the gas-phase reaction Nb(NMe2)5 + H2O → Nb(NMe2)4(OH) + HNMe2 was studied in PBE0-D3(BJ) (remark: not checked against measurements; the reactants first form a complex; the barrier from the reactants' complex may be much higher), where its single-step enthalpy of the transition state relative to separated reactants at 298 K equals -8.5 kJ mol⁻¹ and its activation entropy ΔS‡ at 298 K and 1 bar, elementary step, referenced to the isolated reactants equals -163 J/(mol K). Within PBE0-D3(BJ), the gas-phase reaction Sc(OMe)3 + NH3 → Sc(NH2)(OMe)2 + MeOH (remark: not checked against measurements; the saddle lies below the separated products; the reactants first form a complex; the barrier from the reactants' complex may be much higher) is found to have a single-step enthalpy of the transition state relative to separated reactants at 298 K of -29.1 kJ mol⁻¹ and an activation entropy ΔS‡ at 298 K and 1 bar, elementary step, referenced to the isolated reactants of -165 J/(mol K).